{"formula": "gas-phase dissociative electron attachment e⁻ + PdMe → Pd⁻ + CH3", "xc": "PBE0-D3(BJ)//ωB97X-D3(BJ)", "remark": "not checked against measurements", "E_th (thermochemical, 0 K) [eV]": 1.33}
{"formula": "electron-induced loss of a singly charged hydrogen cation from gas-phase BeH₂ leaving neutral BeH and 2 free electrons", "xc": "r²SCAN-D4//ωB97X-D3(BJ)", "remark": "not checked against measurements", "E_th (thermochemical, 0 K) [eV]": 17.37}
{"formula": "gas-phase dissociative ionization e⁻ + IrMeCl3 → IrMeCl2 + Cl⁺ + 2 e⁻", "xc": "ωB97M-V//ωB97X-D3(BJ)", "remark": "not checked against measurements", "E_th (thermochemical, 0 K) [eV]": 15.32}
{"formula": "the gas-phase ion-pair formation e⁻ + CrOF2 → CrOF⁺ + F⁻ + e⁻", "xc": "r²SCAN-D4//ωB97X-D3(BJ)", "remark": "not checked against measurements", "E_th (thermochemical, 0 K) [eV]": 11.21}
{"formula": "gas-phase dissociative electron attachment e⁻ + Ta(NtBu) → Ta⁻ + NtBu", "xc": "B2GP-PLYP-D3(BJ)//ωB97X-D3(BJ)", "remark": "not checked against measurements; an atom's spin-orbit lowering may be too small", "E_th (thermochemical, 0 K) [eV]": 6.25}
{"formula": "gas-phase DEA channel AlCl₂(OH₂) + e⁻ → AlCl₂⁻ + H₂O", "xc": "CCSD(T)//ωB97X-D3(BJ)", "remark": "not checked against measurements", "E_th (thermochemical, 0 K) [eV]": -1.53}
{"formula": "the gas-phase dissociative electron attachment e⁻ + SnMe(CF3) → SnMe + CF3⁻", "xc": "PBE0-D3(BJ)//ωB97X-D3(BJ)", "remark": "not checked against measurements", "E_th (thermochemical, 0 K) [eV]": 0.83}
{"formula": "dipolar dissociation (DD) channel e⁻ + TaH₂F₃ → H⁻ + [TaHF₃]⁺ + e⁻ (gas phase)", "xc": "CCSD(T)//ωB97X-D3(BJ)", "remark": "not checked against measurements", "E_th (thermochemical, 0 K) [eV]": 9.75}